clean (111)-oriented Cu$_2$O surface, surface Cu atom (bonded to O, and to N of the adsorbate; 0.3 Å below the adsorbate-free surface's top heavy atom) beside reacted SiH2(NHtBu)2 (split into C8H21N2Si (on Cu and O) and OH (with O from the slab, with no bond to the surface)), coverage 0.81 per nm² by r²SCAN+rVV10 (remark: another termination may be more stable; the surface is metastable, as it has a lower form; includes a rearrangement of the slab; other products may be lower) -> bond length d(Cu-O) 1.89 Å, length of the Cu-N bond to the adsorbed species 1.99 Å